Computed values

the calcium zinc oxide CaZnO2 (No. 62) was studied in MACE-MPA-0 (machine-learned potential), where its bulk modulus B_0 equals 96 GPa.
Within PBEsol+D3(BJ), Sn3S4Se2 (No. 12) is found to have a calculated E_g (direct) of 0.988 eV.
A neutral missing niobium atom (site 2 of 2) in magnesium zirconium niobium oxide MgZrNb2O8 (No. 3) (48-atom cell) was studied in HSE, where its calculated largest gap near E_F equals 2.182 eV, its calculated energy gap between occupied and unoccupied states equals 2.182 eV, its cell spin magnetic moment equals 5 Bohr magnetons and its largest on-site spin moment equals 1.299 Bohr magnetons.
Within LDA, a (110) slab of yttrium nickel selenide Y5NiSe4 (No. 87) (12.6 Å film) is found to have a DOS within ~0.2 eV of E_F of 0.788 states/eV per atom.
Within r²SCAN, the Hf-Pt-In compound Hf2Pt9In (No. 123) is found to have a calculated E_gap of 0.00 eV.
Within HSE03, a (001) slab of zirconium molybdenum silicide ZrMoSi (No. 62) (16.3 Å film) is found to have a calculated E_gap of 0.00 eV.
ScCdMgLiTe4 (No. 5) was studied in r²SCANh, where its calculated E_gap equals 2.78 eV.
Within PET-OMat-S (machine-learned potential), copper replacing platinum (site 1 of 4) in Co-Pt-Ni compound CoPt7Ni6 (No. 12) (1 in 21) is found to have a substitution energy E_sub of 0.15 eV.
Indium replacing aluminum (site 5 of 7) in Cu-Al compound CuAl3 (No. 164) (8.33% In) was studied in r²SCAN, where its DOS within ~0.4 eV of E_F equals 0.336 states/eV per atom.
Cu4Zn2Sn2TeS5Se2 (P1) (close pair) was studied in r²SCAN+D3(BJ)-ATM, where its pair interaction energy (negative = attractive) equals 0.061 eV.
Within vdW-DF-C09, the Hf-Pd-Cu compound Hf2PdCu2 (No. 127) (remark: doubtful: it includes the strain energy of another functional's geometry) is found to have an E_f of -0.30 eV atom⁻¹.
Within r²SCAN, tin replacing niobium (site 2 of 2) in niobium vanadium nitride NbVN2 (No. 187) (1 in 12) is found to have a DOS within ~0.4 eV of E_F of 0.326 states/eV per atom.
the hafnium ruthenium silicide Hf2RuSi2 (No. 127) was studied in r²SCAN, where its cell volume per atom equals 16.2 Å^3/atom.
A two-dimensional (2D) nanosheet of ordered In0.5Ga0.5Se (No. 156) (1 layer) was studied in r²SCAN+D3(BJ), where its electron effective mass equals 0.17 m0.
Within HSE, hafnium replacing tantalum in Ta-V-Al compound TaVAl6 (No. 123) (1 in 4) is found to have a DOS within ~0.4 eV of E_F of 0.158 states/eV per atom.
tetragonal hafnium oxide(101) surface (11.7 Å film) was studied in r²SCAN, where its ionization potential (IP) equals 7.05 eV.